First-principles data

Crystal; Symmetry; Theory; Result
trigonal Li3GdP2; P-3m1; r²SCAN; "ab-plane hole mass 1.4 m_e; effective hole mass along the crystallographic c axis 0.20 m_e"
rhombohedral CaCd3Cl8; R-3m; r2SCAN+rVV10; "ab-plane hole mass 4.5 m_e; effective hole mass along the crystallographic c axis 1.6 m_e"
tetragonal Na2NiH4; I4/mmm; r²SCAN; "ab-plane hole mass 15 m_e; effective hole mass along the crystallographic c axis 2.8 m_e"
Zr3SnO8; I-42m; r²SCAN; "ab-plane hole mass 2.6 m_e; effective hole mass along the crystallographic c axis 2.4 m_e"
InRhF6; C2/m; r2SCAN+rVV10; "mh* at 13° from [10−1] 5.6 m_e; mh* at 14° from [101] 13 m_e"
hexagonal La3AuSnS7; P63; r²SCAN; "ab-plane hole mass 0.96 m_e; effective hole mass along the crystallographic c axis 3.8 m_e"
orthorhombic BiMn2O2(PO4); Pnma; r2SCAN+U; "hole effective mass along b 1.1 m_e; effective hole mass along the crystallographic c axis 4.2 m_e"
Mg3IrH5; C2; r²SCAN; "hole mass 4° off the a-axis 0.15 m_e; hole effective mass along b 0.42 m_e; hole effective mass at 4° from the c* axis 2.2 m_e"
monoclinic CaCrO(AsO4); C2/c; r2SCAN+U; "effective hole mass along the crystallographic c axis 1.4 m_e; hole effective mass along a* 15 m_e"
C6H14Cl4N4; Pnnm; r2SCAN+rVV10; "effective hole mass parallel to a 5.4 m_e; hole effective mass along b 11 m_e; effective hole mass along the crystallographic c axis 17 m_e"
tetragonal perovskite calcium manganese oxide; -; r2SCAN+U; "ab-plane hole mass 3.8 m_e; effective hole mass along the crystallographic c axis 1.1 m_e"
monoclinic Na2BeSiO4; P21/c; r²SCAN; "mh* at 8° from [10−1] 4.5 m_e; hole effective mass along b 7.7 m_e; mh* at 12° from [101] 14 m_e"
orthorhombic CoInZrS3; Cmcm; r²SCAN; "effective hole mass along the crystallographic c axis 0.31 m_e; effective hole mass parallel to a 1.2 m_e; hole effective mass along b 4.1 m_e"
triclinic C15H11NO3; P-1; r2SCAN+rVV10; "mh* at 4° from [10−1] 1.3 m_e; mh* (17° from b*) 5.4 m_e"
Ag2Bi2PdO6; C2/m; r²SCAN; "mh* at 8° from [101] 0.89 m_e; hole effective mass along b 5.4 m_e; mh* at 3° from [10−1] 5.9 m_e"
tetragonal Rb4US5; I4; r2SCAN+rVV10; "ab-plane hole mass 8.0 m_e; effective hole mass along the crystallographic c axis 11 m_e"